Simulation summary

Task: estimate the HSEsol result for the (001) facet of TaPt2 [I4/mmm, #139] (16.8 Å film).
Answer: density of states within about 0.2 eV of the Fermi level 0.344 states/eV per atom

Task: estimate the r2SCAN meta-GGA result for the (10-10) facet of Sc3Pt3CuGe2 [P-62m, #189] (5.7 Å film).
Answer: density of states within about 0.2 eV of the Fermi level 0.681 states/eV per atom

Q: What does HSE03 give for the (100) facet of URh2Ge2 [P4/nmm, #129] (6.2 Å film) (remark: not the ground state)?
A: The density of states within about 0.2 eV of the Fermi level is 0.445 states/eV per atom and the spin polarisation near the Fermi level is 9.53 %.

Task: estimate the GGA-PBEsol result for the (10-10) surface of LaNi2In [P63/mmc] (11.5 Å film).
Answer: density of states within about 0.2 eV of the Fermi level 0.756 states/eV per atom

Q: What does r2SCAN+D3(BJ) give for a sheet of NbCoTe2 [Cmce] (2 layers)?
A: The density of states within about 0.2 eV of the Fermi level is 0.722 states/eV per atom.

Q: What does GGA-PBEsol give for the (11-20) facet of Hf4AuZnN2 [P-6m2, #187] (8.0 Å film)?
A: The density of states within about 0.2 eV of the Fermi level is 0.567 states/eV per atom.

Task: estimate the r2SCAN+rVV10 result for the (010) facet of Cr5Fe3 [Cmmm, #65] (3.9 Å film) (remark: doubtful: the cells may be in different spin or electronic states, so their differences needn't come from the stated change).
Answer: density of states within about 0.2 eV of the Fermi level 0.902 states/eV per atom, spin polarisation near the Fermi level -30.77 % and largest spin moment on one atom 2.889 μB

Q: What does r2SCAN+SOC give for the (0001) surface of Ti4Ir3 [P63/m] (11.0 Å film)?
A: The density of states within about 0.2 eV of the Fermi level is 0.911 states/eV per atom.

Q: What does HISS give for the (11-20) facet of La3Bi2S [P-3m1, #164] (4.5 Å film)?
A: The density of states within about 0.2 eV of the Fermi level is 0.383 states/eV per atom.

Q: What does r2SCAN meta-GGA give for a film, in (001) orientation, of Au4Cu2Zn3 (about 12 Å thick (on the ordered crystal's own axes), with Pd for the outermost Au) (remark: doubtful)?
A: The density of states within about 0.2 eV of the Fermi level is 0.297 states/eV per atom.

Task: estimate the DFT-LDA result for the (100) facet of BaZn2Si2 [I4/mmm, #139] (6.7 Å film).
Answer: density of states within about 0.2 eV of the Fermi level 0.434 states/eV per atom

Q: What does r2SCAN meta-GGA give for a (100) film of Fe2Co3Ni2 (about 8 Å thick (on the ordered crystal's own axes), with Ru for the outermost Fe)?
A: The density of states within about 0.2 eV of the Fermi level is 0.752 states/eV per atom, the spin polarisation near the Fermi level is -64.23 % and the largest spin moment on one atom is 2.997 μB.

Task: estimate the GGA-PBEsol result for Sc2ZrZn [P4/mmm, #123].
Answer: density of states within about 0.2 eV of the Fermi level 1.044 states/eV per atom, shear modulus (Hill average) 41.37 GPa, Young's modulus (Hill average) 105.4 GPa, elastic constant C11 126.3 GPa, elastic constant C12 45.20 GPa and elastic constant C13 63.15 GPa

Task: estimate the HISS+SOC result for HgBi2 [P-3m1, #164].
Answer: density of states within about 0.2 eV of the Fermi level 0.339 states/eV per atom

Q: What does GGA-PBEsol give for Pd6AgZn2 [Fmmm, #69]?
A: The density of states within about 0.2 eV of the Fermi level is 0.565 states/eV per atom.

Task: estimate the v2-sregTM result for a (100) film of Pt8Al (about 8 Å thick ({110} on the underlying cubic axes), with Ni for the outermost Pt).
Answer: density of states within about 0.2 eV of the Fermi level 0.866 states/eV per atom, spin polarisation near the Fermi level -34.30 % and largest spin moment on one atom 0.981 μB

Task: estimate the HSE12s result for the (11-20) surface of V2CGe [R3m] (8.8 Å film).
Answer: density of states within about 0.2 eV of the Fermi level 0.435 states/eV per atom

Task: estimate the r2SCAN+SOC result for the (001) facet of PtAg8 [I4/mmm, #139] (6.0 Å film) (remark: doubtful).
Answer: density of states within about 0.2 eV of the Fermi level 0.352 states/eV per atom

Task: estimate the GGA-PBEsol result for the (100) surface of BaRuIrAs2 [I-4m2] (8.2 Å film).
Answer: density of states within about 0.2 eV of the Fermi level 0.642 states/eV per atom

Task: estimate the GGA-PBEsol result for La4Ag3Cu [P4/mmm, #123].
Answer: density of states within about 0.2 eV of the Fermi level 1.103 states/eV per atom, shear modulus (Hill average) 16.88 GPa, Young's modulus (Hill average) 46.18 GPa, elastic constant C11 71.75 GPa, elastic constant C12 52.12 GPa and elastic constant C13 51.23 GPa

Q: What does r2SCAN+SOC give for the (100) facet of LaIrSn3 [I4mm, #107] (4.8 Å film)?
A: The density of states within about 0.2 eV of the Fermi level is 0.762 states/eV per atom.

Q: What does r2SCAN meta-GGA give for YNi2Al2 [I4/mmm]?
A: The density of states within about 0.2 eV of the Fermi level is 0.624 states/eV per atom.

Task: estimate the GGA-PBEsol result for TaNb3C2N2 [P-6m2].
Answer: density of states within about 0.2 eV of the Fermi level 0.405 states/eV per atom, shear modulus (Hill average) 170.9 GPa, Young's modulus (Hill average) 437.2 GPa, elastic constant C11 591.6 GPa, elastic constant C12 203.7 GPa and elastic constant C13 183.3 GPa

Q: What does r2SCAN+SOC give for the (110) facet of La2AsTe [P4/mmm, #123] (12.5 Å film) (remark: doubtful)?
A: The density of states within about 0.2 eV of the Fermi level is 0.371 states/eV per atom.